Calculated properties

DFT (PBEsol) run on ScZrSi4 (#216) finished: unscreened plasma energy averaged over polarisation directions = 5.286 eV, (ρλ)_avg over directions = 9.327 10⁻¹⁶ Ω m², Poisson's ratio (Hill) = 0.482, polycrystalline P-wave velocity = 5.357 km/s, v_t (polycrystal) = 1.006 km/s, elastic Debye temperature θ_D = 138.5 K
HSE06+BSE run on yttrium monoaluminate (#74), [100] axis strained uniaxially by -3% finished: RI at 589 nm (incl. excitons) = 2.066; vs experimental value: unstrained YAlO3 (perovskite): refractive index 1.94 (emission peak 347 nm)
DFT (PBEsol) run on lutetium orthoarsenate (#141), at 6 gigapascals finished: computed min. direct gap = 4.040 eV
DD-RSH-CAM run on K2GeH6 (P-3m1), on the lattice of K2SiH6 finished: computed min. direct gap = 3.319 eV
DFT (r2SCAN) run on Co2C (Pnnm) finished: D(E) averaged from about 0.2 eV below to about 0.2 eV above E_F = 0.890 states/eV per atom
DFT (r2SCAN) run on LiBaBi (P63/mmc) finished: volume per atom = 33 Å³ per atom
DFT (r2SCAN) run on zirconium monosilicide (#216) finished: computed min. direct gap = 0.169 eV
PET-OMAD-S (machine-learned potential) run on Pb3Sn2Se2Te3 (#160) (remark: without LO-TO splitting) finished: top zone-centre optical mode = 145 1/cm